Crystal	Space group	Functional	Conduction-band effective mass [m_e]
C2H6Mg	P21/c	mBEEF	0.49